PbAtI [#8] / LDA / formation energy from the elements -0.83 eV per atom
Y3LuO6 [#156] / optPBE-vdW / formation energy from the elements -3.78 eV per atom
Ir3Zn [Cmmm] / PET-MAD-S 1.6 (machine-learned potential) / formation energy from the elements -0.05 eV per atom
HfGe [#63] / PBEsol / formation energy from the elements -0.71 eV per atom
LaZn2Al2 [I4/mmm] / LDA (remark: doubtful: it includes the strain energy of another functional's geometry) / formation energy from the elements -0.46 eV per atom
PbCdSSe [R3m] / LDA / formation energy from the elements -0.54 eV per atom
NbNi2In [#123] / SevenNet-0 (machine-learned potential) / formation energy from the elements -0.20 eV per atom
Ru2CuAl [#47] / r2SCAN / formation energy from the elements -0.09 eV per atom
KGaH [#166] / WC / formation energy from the elements -0.27 eV per atom
HgGa4Sb4Te [#160] / r2SCAN / formation energy from the elements -0.22 eV per atom
ordered ZnS0.25Se0.25Te0.5 [#8] / N12 / formation energy from the elements -0.50 eV per atom
Ba2CuN2 [I4/mmm] / rev-vdW-DF2 (remark: doubtful: it includes the strain energy of another functional's geometry) / formation energy from the elements -0.45 eV per atom
Pb2Ge3 [#160] / PET-OMAD-S (machine-learned potential) / formation energy from the elements 0.23 eV per atom
ordered CsSnBr2Cl0.5I0.5 [#38] / HSE06 / formation energy from the elements -1.34 eV per atom
ordered Cu2Sn0.5Ge0.5S3 [#8] / PBEsol / formation energy from the elements -0.37 eV per atom
BeSnPAs [#24] / PBEsol / formation energy from the elements -0.19 eV per atom